Calculated properties

formula & space group & case & theory & remark & eigenvalue of A(²⁹Si) closest to zero [MHz] & intermediate-magnitude principal value of the ²⁹Si hyperfine tensor [MHz] & ²⁹Si principal hyperfine coupling constant of largest magnitude [MHz] \\
\hline
4H-SiC & #186 & boron substitutional on carbon paired with an arsenic substitutional on silicon, 4H polytype, charge +1, spin 1/2, on the quasi-cubic site of C and the quasi-cubic site of Si, about C1 symmetry, nucleus: Si with 4 C at 1.88 to 1.90 Å, 4.75 Å from the atom with the most spin & HSE06 hybrid DFT & probably depends on the cell's size; rough, as it's sensitive to the k-mesh; the isotropic part lacks core polarization & 4.46 & 14.0 & 14.6 \\